{"formula": "MgRuSn", "sg": "I4mm, #107", "xc": "r²SCAN", "K/G": 1.46, "longitudinal wave velocity [km s⁻¹]": 5.30, "shear sound velocity [km s⁻¹]": 3.17, "mean acoustic wave velocity [km s⁻¹]": 3.51, "Debye temperature [K]": 405, "minimum lattice thermal conductivity κ_min [W m⁻¹ K⁻¹]": 0.98}